Computed values

clean Mo(110) surface, reaction InCp → In* + C5H5* (InCp = (cyclopentadienyl)indium) at a full inhibitor layer of (dimethylamino)trimethylsilane (bound by SiMe3(NMe2) → SiC5H14N* + ½ H2; 2.0 per nm²), less one molecule per cell,, 10 Pa gas pressure, 1.54 nm² cell | transition-state theory on optB88-vdW//r²SCAN+rVV10 (remark: not checked against measurements; with estimated vibrations) | log10(r_net / s⁻¹) per site at 150 °C, competing reactions neglected 4.2 | log10(r_net / s⁻¹) per site at 250 °C, competing reactions neglected 4.0 | log10(r_net / s⁻¹) per site at 350 °C, competing reactions neglected 3.5
amorphous MoO3 slab with 4.1 OH per nm², standing in for the native oxide on Mo, on which O-H* + MoF6 → O-MoF5* + HF has taken place, reaction MoF5* + H2 → MoHF4* + HF, 10 Pa gas pressure, 1.46 nm² cell | transition-state theory on rev-vdW-DF2//r²SCAN+rVV10 (remark: not checked against measurements; from a constrained structure, not a true saddle; one patch of a glass that a learned potential made; the precursor's own reaction is doubtful; with estimated vibrations) | log10(r_net / s⁻¹) per site at 150 °C, competing reactions neglected -14.3 | log10(r_net / s⁻¹) per site at 250 °C, competing reactions neglected -10.8 | log10(r_net / s⁻¹) per site at 350 °C, competing reactions neglected -8.4 | log10(r_net / s⁻¹) per site at 450 °C, competing reactions neglected -6.7
clean TiN(100), reaction Mo(CO)6 → Mo(CO)5* + CO* at a full inhibitor layer of 1-hexyne (bound by BuCCH → C6H9* + ½ H2; 5.6 per nm²), 10 Pa gas pressure, 1.78 nm² cell | transition-state theory on rev-vdW-DF2//r²SCAN+rVV10 (remark: not checked against measurements; from a constrained structure, not a true saddle; its electronic state is in doubt; the final products' energy is unknown; the inhibitors move aside, over an unknown barrier; with estimated vibrations) | log10(r_net / s⁻¹) per site at 150 °C, competing reactions neglected -49.8 | log10(r_net / s⁻¹) per site at 250 °C, competing reactions neglected -40.6 | log10(r_net / s⁻¹) per site at 350 °C, competing reactions neglected -34.4
amorphous HfO2 with 6.7 OH/nm², reaction O-H* + HfCl4 → O-HfCl3* + HCl at a full inhibitor layer of benzoic acid (bound by PhCOOH + OH* → C7H5O2* + H2O; 5.0 per nm²), less one molecule per cell,, 10 Pa gas pressure, 1.19 nm² cell | transition-state theory on HSE06-D3(BJ)//r²SCAN+rVV10 (remark: not checked against measurements; a higher saddle may lie on the way; a surface atom is drawn up, over an unknown barrier; an unconfirmed saddle; one patch of a glass that a learned potential made; the inhibitors move aside, over an unknown barrier; with estimated vibrations) | log10(r_net / s⁻¹) per site at 150 °C, competing reactions neglected -2.8 | log10(r_net / s⁻¹) per site at 250 °C, competing reactions neglected -2.4 | log10(r_net / s⁻¹) per site at 350 °C, competing reactions neglected -2.0
amorphous SiO2 with 4.1 OH per nm², reaction O-H* + Mn(iPr-amd)2 → O-Mn(iPr-amd)* + HiPr-amd (Mn(iPr-amd)2 = bis(N,N'-diisopropylacetamidinato)manganese) at a full inhibitor layer of (dimethylamino)trimethylsilane (bound by SiMe3(NMe2) + H* → SiC3H9* + C2H7N; 2.8 per nm²), 1.45 nm² cell, gas at 10 Pa | transition-state theory on rev-vdW-DF2//r²SCAN+rVV10 (remark: not checked against measurements; a higher saddle may lie on the way; one patch of a glass that a learned potential made; the slab has a lower form; with estimated vibrations) | log10(r_net / s⁻¹) per site at 150 °C, competing reactions neglected -38.5 | log10(r_net / s⁻¹) per site at 250 °C, competing reactions neglected -32.4 | log10(r_net / s⁻¹) per site at 350 °C, competing reactions neglected -28.3
disordered RuO2 layer on Ru(0001), with 3.8 OH per nm² (a model of ruthenium's native oxide), reaction O-H* + Zr(NMe2)4 → O-Zr(NMe2)3* + HNMe2 (Zr(NMe2)4 = tetrakis(dimethylamido)zirconium), 1.57 nm² cell, gas at 10 Pa | transition-state theory on rev-vdW-DF2//r²SCAN+rVV10 (remark: this method missed its lab check on sticking probabilities; includes a change of the surface's moments; includes a rearrangement of the surface; its electronic state is in doubt; one patch of a glass that a learned potential made) | log10(r_net / s⁻¹) per site at 150 °C, competing reactions neglected 4.2 | log10(r_net / s⁻¹) per site at 250 °C, competing reactions neglected 4.1 | log10(r_net / s⁻¹) per site at 350 °C, competing reactions neglected 4.1 | log10(r_net / s⁻¹) per site at 450 °C, competing reactions neglected 4.1
clean Cu(111) surface, reaction [C6H6N]* + Si2Cl6 → Cl* + [C6H6N]Si(SiCl3)Cl2 at a full inhibitor layer of aniline (bound by aniline → C6H6N* + ½ H2; 5.4 per nm²), 10 Pa gas pressure, 1.48 nm² cell | transition-state theory on rev-vdW-DF2//r²SCAN+rVV10 (remark: not checked against measurements; a higher saddle may lie on the way; a surface atom is drawn up, over an unknown barrier; an inhibitor lifts off the surface, over an unknown barrier; an unconfirmed saddle; with estimated vibrations) | log10(r_net / s⁻¹) per site at 250 °C, competing reactions neglected -12.7 | log10(r_net / s⁻¹) per site at 400 °C, competing reactions neglected -9.9 | log10(r_net / s⁻¹) per site at 550 °C, competing reactions neglected -8.1
OH-terminated a-WO3 (4.1 OH/nm²) as a model for tungsten native oxide, reaction MoCl5 → MoCl4* + Cl* at a full inhibitor layer of ethanol (bound by EtOH + OH* → C2H5O* + H2O; 3.4 per nm²), less one molecule per cell,, 10 Pa gas pressure, 1.46 nm² cell | transition-state theory on r²SCAN+rVV10 (remark: not checked against measurements; a lower path may exist; one patch of a glass that a learned potential made; the product can fall back, so it assumes a further step that takes 1 s; the top may be a constrained point on the way into the layer; with estimated vibrations) | log10(r_net / s⁻¹) per site at 250 °C, competing reactions neglected -3.5 | log10(r_net / s⁻¹) per site at 400 °C, competing reactions neglected -5.7 | log10(r_net / s⁻¹) per site at 550 °C, competing reactions neglected -7.1
clean NiSi(010) (Pnma setting, b the shortest axis), reaction MoO2Cl2 → MoOCl2* + O*, 10 Pa gas pressure, 1.13 nm² cell | transition-state theory on rev-vdW-DF2//r²SCAN+rVV10 (remark: this method missed its lab check on sticking probabilities; a structure isn't fully relaxed; includes a rearrangement of the surface; other bonds change too; the adsorbed molecule has a nearly broken bond; the product can fall back, so it assumes a further step that takes 1 s; the slab has a lower form) | log10(r_net / s⁻¹) per site at 150 °C, competing reactions neglected -13.4 | log10(r_net / s⁻¹) per site at 250 °C, competing reactions neglected -11.0 | log10(r_net / s⁻¹) per site at 350 °C, competing reactions neglected -9.4 | log10(r_net / s⁻¹) per site at 450 °C, competing reactions neglected -8.2
clean Ru(0001) surface, reaction Ru(acac)2(CO)2 → Ru(acac)2(CO)* + CO* (Ru(acac)2(CO)2 = bis(acetylacetonato)dicarbonylruthenium) at a full inhibitor layer of acetic acid (bound by AcOH → C2H3O2* + ½ H2; 7.6 per nm²), 10 Pa gas pressure, 1.57 nm² cell | transition-state theory on r²SCAN+rVV10 (remark: not checked against measurements; from a constrained structure, not a true saddle; its electronic state is in doubt; the final products' energy is unknown; the inhibitors move aside, over an unknown barrier; with estimated vibrations) | log10(r_net / s⁻¹) per site at 150 °C, competing reactions neglected -69.3 | log10(r_net / s⁻¹) per site at 250 °C, competing reactions neglected -56.8 | log10(r_net / s⁻¹) per site at 350 °C, competing reactions neglected -48.2
OH-terminated hexagonal La2O3(0001) at a coverage of 10.0 OH nm⁻², reaction MoO2Cl2 → MoO2Cl* + Cl* at a full inhibitor layer of aniline (bound by aniline + OH* → C6H6N* + H2O; 3.3 per nm²), less one molecule per cell,, 10 Pa gas pressure, 1.20 nm² cell | transition-state theory on r²SCAN+rVV10 (remark: not checked against measurements; from a constrained structure, not a true saddle; the product can fall back, so it assumes a further step that takes 1 s; the slab has a lower form; the surface has many forms, and lower ones may exist; with estimated vibrations) | log10(r_net / s⁻¹) per site at 250 °C, competing reactions neglected -1.0 | log10(r_net / s⁻¹) per site at 400 °C, competing reactions neglected -3.4 | log10(r_net / s⁻¹) per site at 550 °C, competing reactions neglected -5.4
clean W(110) surface, reaction [C7H5O2]* + HfCl4 → Cl* + [C7H5O2]HfCl3* at a full inhibitor layer of benzoic acid (bound by PhCOOH → C7H5O2* + ½ H2; 2.0 per nm²), 10 Pa gas pressure, 1.48 nm² cell | transition-state theory on optB88-vdW//r²SCAN+rVV10 (remark: not checked against measurements; a higher saddle may lie on the way; from a constrained structure, not a true saddle; the constraint may raise the top; the product can fall back, so it assumes a further step that takes 1 s; with estimated vibrations) | log10(r_net / s⁻¹) per site at 150 °C, competing reactions neglected -8.2 | log10(r_net / s⁻¹) per site at 250 °C, competing reactions neglected -9.3 | log10(r_net / s⁻¹) per site at 350 °C, competing reactions neglected -10.0
hydroxylated rutile SnO2(110), with 4.7 terminal OH and 4.7 bridging OH per nm², reaction O-H* + RuO4 → O-RuO3(OH)*, 10 Pa gas pressure, 1.29 nm² cell | transition-state theory on ωB97M-V//r²SCAN+rVV10 (remark: r2SCAN+rVV10 missed its lab check on sticking probabilities; includes a surface proton's move; its electronic state is in doubt; sensitive to the slab's thickness; the product can fall back, so it assumes a further step that takes 1 s; the product is barely a minimum) | log10(r_net / s⁻¹) per site at 150 °C, competing reactions neglected -22.9 | log10(r_net / s⁻¹) per site at 250 °C, competing reactions neglected -21.0 | log10(r_net / s⁻¹) per site at 350 °C, competing reactions neglected -19.7 | log10(r_net / s⁻¹) per site at 450 °C, competing reactions neglected -18.7
(110)-oriented silicon terminated with one hydrogen per topmost surface atom, reaction GeCl4 → GeCl3* + Cl* (opening one of the surface's Si-Si bonds), 10 Pa gas pressure, 1.25 nm² cell | transition-state theory on rev-vdW-DF2//r²SCAN+rVV10 (remark: this method missed its lab check on sticking probabilities; a lower path may exist; a structure isn't fully relaxed; with estimated vibrations) | log10(r_net / s⁻¹) per site at 150 °C, competing reactions neglected -28.9 | log10(r_net / s⁻¹) per site at 250 °C, competing reactions neglected -23.3 | log10(r_net / s⁻¹) per site at 350 °C, competing reactions neglected -19.5 | log10(r_net / s⁻¹) per site at 450 °C, competing reactions neglected -17.1
clean C54-TiSi2(001) surface, reaction Hf(NMe2)4 → C8H23HfN4* + H* (by C-H scission; Hf(NMe2)4 = tetrakis(dimethylamido)hafnium) at a full inhibitor layer of acetic acid (bound by AcOH → C2H3O2* + H*; 3.2 per nm²), less one molecule per cell,, 10 Pa gas pressure, 1.57 nm² cell | transition-state theory on optB88-vdW//r²SCAN+rVV10 (remark: not checked against measurements; assumes that the H is carried off; the slab has a lower form; with estimated vibrations) | log10(r_net / s⁻¹) per site at 150 °C, competing reactions neglected -5.4 | log10(r_net / s⁻¹) per site at 250 °C, competing reactions neglected -1.9 | log10(r_net / s⁻¹) per site at 350 °C, competing reactions neglected -1.7
wurtzite CoO(0001) with 5.7 bridging OH per nm² (a model of cobalt's native oxide), reaction Ru(tmm)(CO)3 → C7H5O3Ru* + H* (by C-H scission, and then H2O leaves to the gas; Ru(tmm)(CO)3 = tricarbonyl(trimethylenemethane)ruthenium) at a full inhibitor layer of aniline (bound by aniline + OH* → C6H6N* + H2O; 3.6 per nm²), less one molecule per cell,, 1.40 nm² cell, gas at 10 Pa | transition-state theory on rev-vdW-DF2//r²SCAN+rVV10 (remark: not checked against measurements; an unconfirmed saddle; other bonds change too; this method nearly closes the oxide's gap; with estimated vibrations) | log10(r_net / s⁻¹) per site at 150 °C, competing reactions neglected -9.4 | log10(r_net / s⁻¹) per site at 250 °C, competing reactions neglected -7.5 | log10(r_net / s⁻¹) per site at 350 °C, competing reactions neglected -6.4
4H-SiC(0001):H (one Si–H bond per topmost Si), reaction Ru(dmbd)(CO)3 → Ru(dmbd)(CO)2* + CO (Ru(dmbd)(CO)3 = tricarbonyl(2,3-dimethylbutadiene)ruthenium), 10 Pa gas pressure, 0.98 nm² cell | transition-state theory on ωB97M-V//r²SCAN+rVV10 (remark: r2SCAN+rVV10 missed its lab check on sticking probabilities; on the hexagonally stacked one of this polytype's two terraces) | log10(r_net / s⁻¹) per site at 150 °C, competing reactions neglected -12.7 | log10(r_net / s⁻¹) per site at 250 °C, competing reactions neglected -10.3 | log10(r_net / s⁻¹) per site at 350 °C, competing reactions neglected -8.6 | log10(r_net / s⁻¹) per site at 450 °C, competing reactions neglected -7.4